With SevenNet-l3i5 (machine-learned potential), we obtain for Zr6RuIn2 [P-62m] a ΔEf of -0.3 eV per atom.

With HSE06 hybrid DFT, we obtain for Ta2RuSi2 [P4/mbm] a calculated band-gap energy of 0.0 eV.

With B3PW91, we obtain for Co4As4Te3Se [R3] (at the lattice parameters of Ir4As4Te3Se) a calculated direct band gap of 1.737 eV.

With r2SCAN+D3(BJ), we obtain for alpha-krypton(II) fluoride (remark: doubtful) a hole eff. mass (directional harmonic avg.) of 3.372 m₀.

With N12, we obtain for K4AuCuAsP [Cm] a volume of 27 Å^3/atom.

With GW (G₀W₀@r2SCAN), we obtain for Bi2Sb4SeTe8 [Cm] (+3.6% biaxial strain parallel to (001), zero out-of-plane strain) a calculated band-gap energy of 0.5 eV.

With DFT-LDA, we obtain for a sheet of GeSb2Te4 (+2% uniaxial strain along a shortest lattice vector, other dimensions held) (remark: doubtful: the gap is so narrow that the bands may be inverted) a hole eff. mass (directional harmonic avg.) of 0.226 m₀.

Calculations on Ag3Sn [P63/mmc] ((10-10) biaxial strain, ε = -1.6%) with r2SCAN meta-GGA yield an elastic strain energy of 3.332 meV/atom and an average in-plane normal stress (+ tensile, − compressive) of -1.891 GPa.

Calculations on Pb6CdSnSe8 [P2/m] with AM05 (remark: doubtful: it includes the strain energy of another functional's geometry) yield a ΔEf of -0.6 eV per atom.

With MACE-MPA-0 (machine-learned potential), we obtain for Ti4Mn3Fe [I4/mmm] (I4/mmm ordered phase, 50% dissimilar pairs) a S-wave velocity of the polycrystalline material of 3.527 km s⁻¹ and an elastic-constant Debye temperature TD of 497.7 K.

Calculations on KGaPbS4 [I-4] with r2SCAN meta-GGA yield an elastic-constant Debye temperature TD of 173.1 K.

Calculations on Ba3CoC4 [C2/m] with HSE06 hybrid DFT yield a ΔEf of 0.1 eV per atom.

With DFT (PBEsol), we obtain for WV3C2N2 [P-6m2] a ΔEf of -0.6 eV per atom.

Calculations on MnPt2Ni3 [Pmmm] (at 8 GPa) with PBEsol+DMFT yield a calculated band-gap energy of 0.0 eV.

With HSE06+BSE, we obtain for C4H8N10O8 [P-1] (+1.6% biaxial strain parallel to (010), zero out-of-plane strain) an EB of the lowest-lying direct exciton of 2.253 eV and a first bright exciton energy EX of 2.144 eV.

Calculations on Co6Al [R-3] (at 3 GPa) with DFT (PBEsol) yield an electronic DOS in a window of about ±0.2 eV centered on the Fermi energy of 1.395 states/eV per atom, an electron spin polarization in an energy window around EF of -70.39 % and a largest local spin magnetic moment μ_spin of 1.523 μB.